Calculated properties

Compound  System  Theory  Remark  Nearest-neighbour distance from the molecule's N to surface Ru [angstrom]  Bader charge of the adsorbate [e]
clean Ru(0001) surface  NH3 adsorbed on a full inhibitor layer of bis(dimethylamino)dimethylsilane (bound by SiMe2(NMe2)2 → SiC6H17N2* + ½ H2; 1.9 per nm²), 1.57 nm² cell  r²SCAN+rVV10  the reference surface relaxed to a lower form  2.22  0.09